Zr4V4Al3Ga [Amm2]; SOGGA11; formation energy: -0.30 eV/atom
Ti3CuZn2 [P4/mmm]; MACE-MPA-0 (machine-learned potential); shear modulus (Hill average): 42.50 GPa; Young's modulus (Hill average): 113.6 GPa; elastic constant C11: 148.2 GPa; elastic constant C12: 93.47 GPa; elastic constant C13: 106.8 GPa; elastic constant C33: 134.8 GPa
CsMgP [P4/nmm]; PBEsol; calculated smallest direct gap: 1.300 eV
BaMgAl3 [I-4m2], +1% uniaxial strain along [100]; PBEsol; density of states within about 0.2 eV of the Fermi level: 0.365 states/eV per atom; energy relative to the unstrained cell: 0.536 meV/atom; uniaxial stress, positive in tension: 0.711 GPa
In2Ga2SbAs3 [P4mm]; r2SCAN; formation energy: -0.01 eV/atom
KAuC$_2$ [P4$_2$/mmc]; optB88-vdW; lowest optical phonon at the zone centre (negative if imaginary): 21.26 cm⁻¹
CuAl [Pmmn]; PBEsol; bulk modulus: 121 GPa
ZrNbMoP$_3$ [R3], lattice fixed to that of TaNbMoP$_3$; r2SCAN+SOC; calculated band gap: 0.00 eV
TiZrSb [I4/mmm]; PBEsol; calculated band gap: 0.00 eV
ordered Hf$_{0.5}$Zr$_{0.5}$RhP [R3m]; HSE06 (remark: doubtful: it includes the strain energy of another functional's geometry); formation energy: -1.28 eV/atom
ordered SrHf$_{0.5}$Zr$_{0.5}$O$_3$ [I4/m]; G0W0+BSE; binding energy of the lowest direct exciton: 0.570 eV; refractive index at 589 nm with excitons: 2.135
Ba3Ca2As4 [C2/m]; PET-MAD-S 1.6 (machine-learned potential); shear modulus (Hill average): 20.14 GPa; Young's modulus (Hill average): 50.38 GPa; Poisson's ratio (Hill average): 0.251; longitudinal speed of sound in a polycrystal: 3.696 km/s; transverse speed of sound in a polycrystal: 2.131 km/s; elastic Debye temperature: 219.7 K